First-principles data

Calculations on zirconium on the lutetium site (Zr_Lu) (site 2 of 2) in ordered LuTa0.5Nb0.5O4 in P2 (1/4 substitution) with EV93 yield a net spin moment of the cell of 0.996 μB and a largest spin moment on one atom of 0.389 μB.
With BLYP, we obtain for manganese on the magnesium site (Mn_Mg) in MgZr6Al in P4/mmm (1/4 substitution) (remark: doubtful) a net spin moment of the cell of 3.782 μB.
Calculations on zinc on the gallium site (Zn_Ga) in hexagonal YGaO3 in P6_3cm (1/6 substitution) with r²SCAN yield a net spin moment of the cell of 1 μB and a largest spin moment on one atom of 0.170 μB.
Calculations on a neutral tantalum-on-indium antisite defect (Ta_In) in indium tantalate in I4_1md (24-atom simulation cell) with LDA (remark: doubtful: the moment doesn't fit the electron count, so bands are partly filled on this k-mesh) yield a net spin moment of the cell of 0.760 μB and a largest spin moment on one atom of 0.284 μB.
Calculations on niobium on the titanium site (Nb_Ti) in TiV2MoO6 in R3 (1/4 substitution) with PBEsol (remark: doubtful) yield a net spin moment of the cell of 9 μB and a largest spin moment on one atom of 1.523 μB.
Calculations on magnesium on the nickel site (Mg_Ni) in LaNiO3 in Imma (1/8 substitution) with BEEF-vdW (remark: doubtful: the result may owe much to the strain of another method's geometry) yield a net spin moment of the cell of 3.201 μB and a largest spin moment on one atom of 0.842 μB.
With PBEsol, we obtain for cobalt on the magnesium site (Co_Mg) in akimotoite (magnesium metasilicate) in R-3 (1/8 substitution) a net spin moment of the cell of 3 μB and a largest spin moment on one atom of 2.486 μB.
Calculations on germanium on the gallium site (Ge_Ga) in gallium(II) sulfide in R-3m (1/14 substitution) with rVV10 yield a net spin moment of the cell of 0.923 μB and a largest spin moment on one atom of 0.120 μB.